(0001)-oriented Sn$_{2}$P$_{2}$S$_{6}$ surface (R-3, no. 148) by DD-RSH-CAM, as a correction to r2SCAN+rVV10 => DD-RSH-CAM electron affinity 3.82 eV, ionisation energy of the most stable surface (DD-RSH-CAM) 6.04 eV
K4P2O7 (P63/mmc), (10-10) surface by DD-RSH-CAM, as a correction to r2SCAN (remark: the crystal distorts in a learned potential) => DD-RSH-CAM electron affinity -1.27 eV, ionisation energy of the most stable surface (DD-RSH-CAM) 7.28 eV
(116)-oriented AlIn$_{2}$P$_{3}$ surface (I-4m2, no. 119) by DD-RSH-CAM, as a correction to r2SCAN => DD-RSH-CAM electron affinity 3.56 eV, ionisation energy of the most stable surface (DD-RSH-CAM) 5.75 eV
(100)-oriented CdBeSi$_{2}$As$_{4}$ surface (I-4, no. 82) by DD-RSH-CAM, as a correction to r2SCAN => DD-RSH-CAM electron affinity 3.52 eV, ionisation energy of the most stable surface (DD-RSH-CAM) 5.31 eV
(001)-oriented Ba$_{3}$Si$_{2}$As$_{4}$ surface (C2/c, no. 15) by DD-RSH-CAM, as a correction to r2SCAN => DD-RSH-CAM electron affinity 2.69 eV, ionisation energy of the most stable surface (DD-RSH-CAM) 4.15 eV